DFT results

Within HSE06 + spin-orbit coupling, holes in GaInN2 (No. 122) is found to have a Seebeck coefficient at 600 K (doping 1e+18 per cm³) of 707 μV/K, a Seebeck coefficient at 600 K (doping 1e+19 per cm³) of 509 μV/K, a Seebeck coefficient at 600 K (doping 1e+20 per cm³) of 314 μV/K and a Seebeck coefficient at 600 K (doping 1e+21 per cm³) of 139 μV/K. Within r2SCAN + spin-orbit coupling, holes in 10H-SZn (No. 186) is found to have a Seebeck coefficient at 600 K (doping 1e+18 per cm³) of 671 μV/K, a Seebeck coefficient at 600 K (doping 1e+19 per cm³) of 473 μV/K and a Seebeck coefficient at 600 K (doping 1e+20 per cm³) of 282 μV/K. Within HSE06 + spin-orbit coupling, holes in As2CaGa2O7 (No. 155) is found to have a Seebeck coefficient at 600 K (doping 1e+18 per cm³) of 812 μV/K, a Seebeck coefficient at 600 K (doping 1e+19 per cm³) of 614 μV/K, a Seebeck coefficient at 600 K (doping 1e+20 per cm³) of 416 μV/K and a Seebeck coefficient at 600 K (doping 1e+21 per cm³) of 219 μV/K. Within r2SCAN + spin-orbit coupling, n-type conduction in B13C2Li (No. 74) is found to have a Seebeck coefficient at 600 K (doping 1e+18 per cm³) of -667 μV/K, a Seebeck coefficient at 600 K (doping 1e+19 per cm³) of -469 μV/K, a Seebeck coefficient at 600 K (doping 1e+20 per cm³) of -276 μV/K and a Seebeck coefficient at 600 K (doping 1e+21 per cm³) of -116 μV/K. Within r2SCAN + spin-orbit coupling, n-type conduction in CrLa6O12 (No. 148) (remark: The undoped crystal's own electrons and holes change the coefficient by 10 μV/K or more up to 10¹⁸ per cm³ at 600 K and up to 10²⁰ at 900 K, and the second set's often at heavier doping and lower temperature too. Those values, of which some even have their sign reversed, hang on the gap, and on giving electrons and holes the same relaxation time. r2SCAN usually makes a gap too narrow. HSE06 gives these bands a gap of 2.03 eV; The electrons are so heavy that they may hop rather than move in bands, which the calculation assumes) is found to have a Seebeck coefficient at 600 K (doping 1e+18 per cm³) of -784 μV/K, a Seebeck coefficient at 600 K (doping 1e+19 per cm³) of -617 μV/K, a Seebeck coefficient at 600 K (doping 1e+20 per cm³) of -419 μV/K and a Seebeck coefficient at 600 K (doping 1e+21 per cm³) of -218 μV/K. N-type conduction in CuGaGeS4 (No. 82) was studied in HSE06 + spin-orbit coupling, where its Seebeck coefficient at 600 K (doping 1e+18 per cm³) equals -560 μV/K, its Seebeck coefficient at 600 K (doping 1e+19 per cm³) equals -365 μV/K, its Seebeck coefficient at 600 K (doping 1e+20 per cm³) equals -191 μV/K and its Seebeck coefficient at 600 K (doping 1e+21 per cm³) equals -84 μV/K. Within HSE06 + spin-orbit coupling, holes in CaSb2Te4 (No. 166) is found to have a Seebeck coefficient at 600 K (doping 1e+18 per cm³) of 470 μV/K, a Seebeck coefficient at 600 K (doping 1e+19 per cm³) of 297 μV/K, a Seebeck coefficient at 600 K (doping 1e+20 per cm³) of 134 μV/K and a Seebeck coefficient at 600 K (doping 1e+21 per cm³) of 49 μV/K. Within HSE06 + spin-orbit coupling, n-type conduction in Bi2O6Te (No. 64) is found to have a Seebeck coefficient at 600 K (doping 1e+18 per cm³) of -478 μV/K, a Seebeck coefficient at 600 K (doping 1e+19 per cm³) of -283 μV/K, a Seebeck coefficient at 600 K (doping 1e+20 per cm³) of -116 μV/K and a Seebeck coefficient at 600 K (doping 1e+21 per cm³) of -49 μV/K. Within HSE06, holes in CuP2Sm (No. 139) is found to have a Seebeck coefficient at 600 K (doping 1e+18 per cm³) of -3 μV/K, a Seebeck coefficient at 600 K (doping 1e+19 per cm³) of -3 μV/K, a Seebeck coefficient at 600 K (doping 1e+20 per cm³) of -4 μV/K and a Seebeck coefficient at 600 K (doping 1e+21 per cm³) of -15 μV/K. Within r2SCAN + spin-orbit coupling, electrons in Y2CrN4 (P21/m) is found to have a Seebeck coefficient at 600 K (doping 1e+18 per cm³) of -667 μV/K, a Seebeck coefficient at 600 K (doping 1e+19 per cm³) of -469 μV/K, a Seebeck coefficient at 600 K (doping 1e+20 per cm³) of -273 μV/K and a Seebeck coefficient at 600 K (doping 1e+21 per cm³) of -96 μV/K. Holes in Se5Zr (No. 63) was studied in r2SCAN + spin-orbit coupling (remark: The undoped crystal's own electrons and holes change the coefficient by 10 μV/K or more up to 10¹⁸ per cm³ at 300 K, up to 10¹⁹ at 600 K and up to 10²⁰ at 900 K, and the second set's often at heavier doping and lower temperature too. Those values, of which some even have their sign reversed, hang on the gap, and on giving electrons and holes the same relaxation time. r2SCAN usually makes a gap too narrow. HSE06 gives these bands a gap of 0.19 eV), where its Seebeck coefficient at 600 K (doping 1e+18 per cm³) equals -16 μV/K, its Seebeck coefficient at 600 K (doping 1e+19 per cm³) equals 90 μV/K, its Seebeck coefficient at 600 K (doping 1e+20 per cm³) equals 96 μV/K and its Seebeck coefficient at 600 K (doping 1e+21 per cm³) equals 49 μV/K. Holes in Cu2HgO4 (No. 88) was studied in HSE06 + spin-orbit coupling, where its Seebeck coefficient at 600 K (doping 1e+18 per cm³) equals 797 μV/K, its Seebeck coefficient at 600 K (doping 1e+19 per cm³) equals 599 μV/K, its Seebeck coefficient at 600 K (doping 1e+20 per cm³) equals 401 μV/K and its Seebeck coefficient at 600 K (doping 1e+21 per cm³) equals 210 μV/K. N-type conduction in Cr2GaNaO8 (No. 12) was studied in HSE06 + spin-orbit coupling, where its Seebeck coefficient at 600 K (doping 1e+18 per cm³) equals -760 μV/K, its Seebeck coefficient at 600 K (doping 1e+19 per cm³) equals -561 μV/K, its Seebeck coefficient at 600 K (doping 1e+20 per cm³) equals -364 μV/K and its Seebeck coefficient at 600 K (doping 1e+21 per cm³) equals -172 μV/K. Holes in As3Ca2Zn2 (No. 12) was studied in HSE06 + spin-orbit coupling, where its Seebeck coefficient at 600 K (doping 1e+18 per cm³) equals 555 μV/K, its Seebeck coefficient at 600 K (doping 1e+19 per cm³) equals 358 μV/K, its Seebeck coefficient at 600 K (doping 1e+20 per cm³) equals 164 μV/K and its Seebeck coefficient at 600 K (doping 1e+21 per cm³) equals 28 μV/K. Within r2SCAN + spin-orbit coupling, holes in Bi3TaO7 (P-1) is found to have a Seebeck coefficient at 600 K (doping 1e+18 per cm³) of 689 μV/K, a Seebeck coefficient at 600 K (doping 1e+19 per cm³) of 492 μV/K, a Seebeck coefficient at 600 K (doping 1e+20 per cm³) of 298 μV/K and a Seebeck coefficient at 600 K (doping 1e+21 per cm³) of 119 μV/K. Within r2SCAN + spin-orbit coupling, holes in Ag2S2SnTe (No. 44) (remark: The undoped crystal's own electrons and holes change the coefficient by 10 μV/K or more up to 10¹⁹ per cm³ at 600 K and up to 10¹⁹ at 900 K, and the second set's often at heavier doping and lower temperature too. Those values, of which some even have their sign reversed, hang on the gap, and on giving electrons and holes the same relaxation time. r2SCAN usually makes a gap too narrow. HSE06 gives these bands a gap of 0.94 eV) is found to have a Seebeck coefficient at 600 K (doping 1e+18 per cm³) of 147 μV/K, a Seebeck coefficient at 600 K (doping 1e+19 per cm³) of 389 μV/K, a Seebeck coefficient at 600 K (doping 1e+20 per cm³) of 211 μV/K and a Seebeck coefficient at 600 K (doping 1e+21 per cm³) of 74 μV/K. Within r2SCAN + spin-orbit coupling, holes in GeS2 (No. 122) is found to have a Seebeck coefficient at 600 K (doping 1e+18 per cm³) of 784 μV/K, a Seebeck coefficient at 600 K (doping 1e+19 per cm³) of 586 μV/K, a Seebeck coefficient at 600 K (doping 1e+20 per cm³) of 390 μV/K and a Seebeck coefficient at 600 K (doping 1e+21 per cm³) of 203 μV/K. Within r2SCAN + spin-orbit coupling, holes in CdNa2O8S2 (No. 15) is found to have a Seebeck coefficient at 600 K (doping 1e+18 per cm³) of 760 μV/K, a Seebeck coefficient at 600 K (doping 1e+19 per cm³) of 562 μV/K, a Seebeck coefficient at 600 K (doping 1e+20 per cm³) of 364 μV/K and a Seebeck coefficient at 600 K (doping 1e+21 per cm³) of 166 μV/K. Within HSE06 + spin-orbit coupling, holes in Mg2Ta2O7 (P-1) is found to have a Seebeck coefficient at 600 K (doping 1e+18 per cm³) of 788 μV/K, a Seebeck coefficient at 600 K (doping 1e+19 per cm³) of 590 μV/K, a Seebeck coefficient at 600 K (doping 1e+20 per cm³) of 393 μV/K and a Seebeck coefficient at 600 K (doping 1e+21 per cm³) of 203 μV/K. Within r2SCAN + spin-orbit coupling, holes in β-BrHfN is found to have a Seebeck coefficient at 600 K (doping 1e+18 per cm³) of 607 μV/K, a Seebeck coefficient at 600 K (doping 1e+19 per cm³) of 409 μV/K, a Seebeck coefficient at 600 K (doping 1e+20 per cm³) of 217 μV/K and a Seebeck coefficient at 600 K (doping 1e+21 per cm³) of 68 μV/K. Holes in Li2Ti6O13 (C2/m) was studied in r2SCAN + spin-orbit coupling (remark: The holes are so heavy that they may hop rather than move in bands, which the calculation assumes), where its Seebeck coefficient at 600 K (doping 1e+18 per cm³) equals 832 μV/K, its Seebeck coefficient at 600 K (doping 1e+19 per cm³) equals 633 μV/K, its Seebeck coefficient at 600 K (doping 1e+20 per cm³) equals 435 μV/K and its Seebeck coefficient at 600 K (doping 1e+21 per cm³) equals 236 μV/K. N-type conduction in Ba2NO3Ta (No. 63) was studied in HSE06 + spin-orbit coupling, where its Seebeck coefficient at 600 K (doping 1e+18 per cm³) equals -538 μV/K, its Seebeck coefficient at 600 K (doping 1e+19 per cm³) equals -340 μV/K and its Seebeck coefficient at 600 K (doping 1e+20 per cm³) equals -145 μV/K. Holes in SrTa2O6 (P4/mmm) was studied in HSE06 + spin-orbit coupling, where its Seebeck coefficient at 600 K (doping 1e+18 per cm³) equals 780 μV/K, its Seebeck coefficient at 600 K (doping 1e+19 per cm³) equals 582 μV/K, its Seebeck coefficient at 600 K (doping 1e+20 per cm³) equals 384 μV/K and its Seebeck coefficient at 600 K (doping 1e+21 per cm³) equals 191 μV/K. N-type conduction in AgCuIn2Se4 (No. 121) was studied in HSE06 + spin-orbit coupling, where its Seebeck coefficient at 600 K (doping 1e+18 per cm³) equals -273 μV/K and its Seebeck coefficient at 600 K (doping 1e+19 per cm³) equals -115 μV/K. Holes in Ruddlesden–Popper La2Na2O10Ti3 was studied in r2SCAN + spin-orbit coupling, where its Seebeck coefficient at 600 K (doping 1e+18 per cm³) equals 832 μV/K, its Seebeck coefficient at 600 K (doping 1e+19 per cm³) equals 633 μV/K, its Seebeck coefficient at 600 K (doping 1e+20 per cm³) equals 435 μV/K and its Seebeck coefficient at 600 K (doping 1e+21 per cm³) equals 236 μV/K. Within HSE06 + spin-orbit coupling, n-type conduction in O8P2W (No. 62) is found to have a Seebeck coefficient at 600 K (doping 1e+18 per cm³) of -757 μV/K, a Seebeck coefficient at 600 K (doping 1e+19 per cm³) of -558 μV/K, a Seebeck coefficient at 600 K (doping 1e+20 per cm³) of -360 μV/K and a Seebeck coefficient at 600 K (doping 1e+21 per cm³) of -156 μV/K. Electrons in Zn2GaO2N (Cmc21) was studied in r2SCAN + spin-orbit coupling, where its Seebeck coefficient at 600 K (doping 1e+18 per cm³) equals -372 μV/K, its Seebeck coefficient at 600 K (doping 1e+19 per cm³) equals -186 μV/K and its Seebeck coefficient at 600 K (doping 1e+20 per cm³) equals -60 μV/K. Within r2SCAN + spin-orbit coupling, holes in fcc H3La (remark: The undoped crystal's own electrons and holes change the coefficient by 10 μV/K or more up to 10¹⁸ per cm³ at 300 K, up to 10¹⁹ at 600 K and up to 10²⁰ at 900 K, and the second set's often at heavier doping and lower temperature too. Those values hang on the gap, and on giving electrons and holes the same relaxation time. r2SCAN usually makes a gap too narrow. HSE06 gives these bands a gap of 0.21 eV) is found to have a Seebeck coefficient at 600 K (doping 1e+18 per cm³) of 25 μV/K, a Seebeck coefficient at 600 K (doping 1e+19 per cm³) of 73 μV/K and a Seebeck coefficient at 600 K (doping 1e+20 per cm³) of 67 μV/K. N-type conduction in N6Na3O12Rh (No. 166) was studied in HSE06 + spin-orbit coupling (remark: The electrons are so heavy that they may hop rather than move in bands, which the calculation assumes), where its Seebeck coefficient at 600 K (doping 1e+18 per cm³) equals -827 μV/K, its Seebeck coefficient at 600 K (doping 1e+19 per cm³) equals -629 μV/K, its Seebeck coefficient at 600 K (doping 1e+20 per cm³) equals -430 μV/K and its Seebeck coefficient at 600 K (doping 1e+21 per cm³) equals -228 μV/K. N-type conduction in Cd2ClP3 (No. 15) was studied in r2SCAN + spin-orbit coupling, where its Seebeck coefficient at 600 K (doping 1e+18 per cm³) equals -523 μV/K, its Seebeck coefficient at 600 K (doping 1e+19 per cm³) equals -327 μV/K, its Seebeck coefficient at 600 K (doping 1e+20 per cm³) equals -150 μV/K and its Seebeck coefficient at 600 K (doping 1e+21 per cm³) equals -36 μV/K. Within HSE06 + spin-orbit coupling, n-type conduction in MgNb2O4 (No. 57) is found to have a Seebeck coefficient at 600 K (doping 1e+18 per cm³) of -719 μV/K, a Seebeck coefficient at 600 K (doping 1e+19 per cm³) of -520 μV/K, a Seebeck coefficient at 600 K (doping 1e+20 per cm³) of -324 μV/K and a Seebeck coefficient at 600 K (doping 1e+21 per cm³) of -141 μV/K. Within r2SCAN + spin-orbit coupling, holes in BNa3S3 (No. 15) is found to have a Seebeck coefficient at 600 K (doping 1e+18 per cm³) of 788 μV/K, a Seebeck coefficient at 600 K (doping 1e+19 per cm³) of 590 μV/K, a Seebeck coefficient at 600 K (doping 1e+20 per cm³) of 392 μV/K and a Seebeck coefficient at 600 K (doping 1e+21 per cm³) of 196 μV/K.